Calculated properties

Crystal & Space group & System & Functional & Remark & Change in rigid work of separation per Al atom relative to the pure crystal [eV] & Maximum traction under rigid separation [GPa] & Peak traction change Δσ_max/σ_max,0 relative to the pure crystal [%] \\
\hline
hexagonal Ru (ruthenium metal) & P6_3/mmc & cleavage along a (0001) plane doped with Al at Ru sites, Al areal density 5.26 nm⁻², i.e. 1 per 3 in-plane primitive cells, uncharged cell, interlayer spacing 2.13 Å at the cut & r2SCAN & not checked against measurements & -1.11 & 35.5 & -10.4 \\